DFT results

2H-WSe2 (P63/mmc) with Cl on 1% of the Se sites (3.2×10²⁰ cm⁻³), bulk layered crystal, periodic array of neutral dopants, at the undoped r2SCAN+rVV10 lattice, no spin-orbit coupling; TASK on r²SCAN+rVV10 geometries (remark: the same calculation in HSE06 missed its lab check); calculated ΔE_g on doping (host-like band edges) -0.030 eV